Compound & Space group & Case & Functional & Work function [eV] \\
\hline
(110)-oriented LaAl surface & Cmcm & La-terminated, with La beneath & r²SCAN & 2.56 \\
(001)-oriented EuRu₂Si₂ surface & I4/mmm & terminated by half a layer of Eu, with Si beneath & r²SCAN & 2.34 \\
(0001)-oriented Y₂Ir₃Al surface & R3̄m & Al-terminated, with Y beneath & r²SCAN & 3.63 \\
Heusler Rh2MnSn & Fm-3m & (100) surface, ending in half a plane of MnSn over 2 Rh & r²SCAN & 4.05 \\
(110)-oriented CaLaZn₃ surface & Cmcm & La-terminated, with Ca beneath & r²SCAN & 2.61 \\
(131)-oriented Zr₃NiPt₂ZnAl₂ surface & Amm2 & terminated by 2 Pt, with 2 Zr beneath & r²SCAN & 4.16 \\
(001)-oriented Rh₂IrGa₃ surface & P4/mmm & terminated by half a layer of Ga, with Rh, Ga and Ir beneath & r²SCAN & 4.39 \\
(102)-oriented BiMoO₄ surface & Cmcm & terminated by O (out of BiMoO₄), with BiMoO₃ (out of BiMoO₄) and BiMoO₄ beneath & r²SCAN & 4.73 \\
(100)-oriented Pt₃Ge₂ surface & Cmcm & Pt₃Ge₂-terminated, with Pt₃Ge₂ beneath & r²SCAN & 4.93 \\
(0001)-oriented NiRhF₆ surface & R3̄ & Ni-terminated, with 3 F beneath & r²SCAN & 8.40 \\
(100)-oriented Mg₄Ir₇As₆ surface & Im3̄m & terminated by half a layer of Mg₄Ir₂, with As beneath & r²SCAN & 3.93 \\
Ti3AlC & Cmcm & (001) surface, ending in TiAl over Ti & r²SCAN & 4.09 \\
CeCuSb2 & P4/nmm & (100) surface, ending in CeCuSb2 over CeCuSb2 & r²SCAN & 3.97 \\
(001)-oriented La₂Zn₂SbAsO₂ surface & P4mm & terminated by half a layer of Sb, with 2 Zn beneath & r²SCAN & 5.15 \\
(101)-oriented Pd₄Sb surface & I4/m & Pd-terminated, with Pd and Sb beneath & r²SCAN & 4.56 \\
LaScGe & I4/mmm & (103) surface, ending in Ge over La & r²SCAN & 3.78 \\